r2SCAN predicts that Sn2RhBaGe (I4mm, No. 107) has a shear modulus of 32.2 GPa, a Young's modulus of 83.9 GPa, a Poisson ratio of 0.30, a density of 7.38 g/cm³, a hydrostatic bulk modulus of 70.3 GPa and a universal anisotropy index of 0.05.
r2SCAN predicts that Zr4Fe2In5 (P2/m) has a magnetisation of 0.094 T and a spin polarisation at Fermi level of 17 %.
r²SCAN+rVV10 predicts that SrNaI3 (P-6, No. 174) has a mean electron mass of 0.79 electron masses.
HSE06 gives TaCrBa2Se6 (C2/m, No. 12) a calculated least direct gap of 1.18 eV and a calculated band gap with spin-orbit coupling of 1.01 eV.
r²SCAN+rVV10 gives C7H4CoO2S (C2/c, No. 15) an electron mass (along c) of 2.3 m_e and an electron mass (along b) of 4.8 m_e.
r2SCAN gives NiFe3Mo2 (P63/mmc, No. 194) a states at the Fermi level per eV per atom of its element (Mo 4d) of 1.10, a states at the Fermi level per eV per atom of its element (Fe 3d) of 0.89 and a states at the Fermi level per eV per atom of its element (Ni 3d) of 0.86.
r2SCAN predicts that ZrLiCsS3 (Cmcm, No. 63) has a mean Bader charge (Cs) of 0.83 e, a mean Bader charge (Li) of 0.86 e, a mean Bader charge (Zr) of 2.22 e and a mean Bader charge (S) of -1.30 e.
r2SCAN gives Ga6Zr10C (P-31m, No. 162) a bulk modulus of 118 GPa.
r2SCAN gives AuGaSn3 (C2/c) a states at the Fermi level of 0.42 per eV per atom.
r2SCAN gives LaIrCuGa2 (P4/nmm) a shear modulus of 51.1 GPa, a Young's modulus of 132 GPa, a Poisson ratio of 0.29, a density of 9.57 g/cm³, a hydrostatic bulk modulus of 107 GPa and a universal anisotropy index of 0.22.
r²SCAN + spin-orbit coupling predicts that NaRb2P (P63/mmc, No. 194) has a valence spin splitting of 0.00 meV, a valence spin splitting coefficient α of 0.00 eV Å, a conduction spin splitting of 0.00 meV and a conduction spin splitting coefficient α of 0.00 eV Å.
r2SCAN gives Ni4La3P4 (Immm, No. 71) an electrons per atom (filled shells, La 5d) of 2.3, an electrons per atom (filled shells, La 4f) of 0.2, a band centre from the Fermi level (filled shells, La 4f) of -2.13 eV, an electrons per atom (filled shells, Ni 3d) of 8.9, a band centre from the Fermi level (filled shells, Ni 3d) of -2.00 eV and an electrons per atom (filled shells, P 3p) of 3.7.
r2SCAN gives MgRh3Ga2 (P4/mmm) a resistivity times mean free path along worst axis of 23.6 ×10⁻¹⁶ Ω m².
r²SCAN+rVV10 predicts that C16H18BrNO2 (P21, No. 4) has a mean Bader charge (C) of 0.10 e, a mean Bader charge (H) of 0.13 e, a mean Bader charge (O) of -1.29 e, a mean Bader charge (N) of -1.19 e and a mean Bader charge (Br) of -0.10 e.
r²SCAN+rVV10 shifted to the HSE06 gap predicts that C10H28Cl4P4Si (P-1, No. 2) has a refractive index at 589 nm (at 29° from b) of 1.74, a refractive index at 589 nm (at 32° from a) of 1.76 and a refractive index at 589 nm (at 29° from c) of 1.78.
r²SCAN+U+rVV10 predicts that C14H28CoN2O12 (P-1, No. 2) has a mean Bader charge (N) of -1.34 e, a mean Bader charge (H) of 0.40 e, a mean Bader charge (Co) of 1.44 e, a mean Bader charge (C) of 0.39 e and a mean Bader charge (O) of -1.28 e.
r²SCAN+rVV10 gives YLaSb (I4/mmm, No. 139) a field gradient Vzz (Sb) of -0.68 ×10²¹ V/m², a field gradient's asymmetry (Sb) of 0.00, a quadrupole coupling size (Sb) of 8.92 MHz and a highest NQR line (Sb) of 2.68 MHz.
r2SCAN predicts that Pt4Ni7Ge (Cm, No. 8) has a states at the Fermi level per eV per atom of its element (Ni 3d) of 0.90, a states at the Fermi level per eV per atom of its element (Pt 5d) of 0.50, a states at the Fermi level per eV per atom of its element (Ge 4s) of 0.083 and a states at the Fermi level per eV per atom of its element (Ge 4p) of 0.21.
r²SCAN + spin-orbit coupling gives anatase (TiO2) a valence spin splitting of 0.00 meV, a valence spin splitting coefficient α of 0.00 eV Å, a conduction spin splitting of 0.00 meV and a conduction spin splitting coefficient α of 0.00 eV Å.
r²SCAN+rVV10 gives BiPd6Ba2Sb (C2/m, No. 12) a reflectance (450 nm) of 50 %, a reflectance (550 nm) of 48 %, a reflectance (633 nm) of 51 % and a reflectance (650 nm) of 51 %.
r2SCAN gives ZnSnAsP (Cc) an electron density of states mass of 0.064 m_e, an effective density of conduction states at 300 K of 4.1e+17 per cm³, a distance to the next conduction band of 0.66 eV, a hole mass of 0.34 m_e, a hole density of states mass of 0.68 m_e and an effective density of valence states at 300 K of 1.4e+19 per cm³.
r2SCAN gives Ga7Pt4Y3 (C2/m, No. 12) a states at the Fermi level per eV per atom of its element (Y 4d) of 0.62, a states at the Fermi level per eV per atom of its element (Pt 5d) of 0.23, a states at the Fermi level per eV per atom of its element (Ga 4s) of 0.046 and a states at the Fermi level per eV per atom of its element (Ga 4p) of 0.36.
r2SCAN predicts that Pu2BaRb2O7 (I4/mmm, No. 139) has an electron density of states mass of 17 m_e, an effective density of conduction states at 300 K of 1.8e+21 per cm³, a distance to the next conduction band of its spin of 0.01 eV, a distance to the conduction bottom of the other spin of 0.00 eV, a hole mass of 4.6 m_e and a hole density of states mass of 6.3 m_e.
r²SCAN+rVV10 predicts that Al2ZnTe4 (P-42m, No. 111) has an electron density of states mass of 0.49 m_e, an effective density of conduction states at 300 K of 8.7e+18 per cm³, a distance to the next conduction band of 0.00 eV, a hole mass of 0.61 m_e, a hole density of states mass of 2.7 m_e and an effective density of valence states at 300 K of 1.1e+20 per cm³.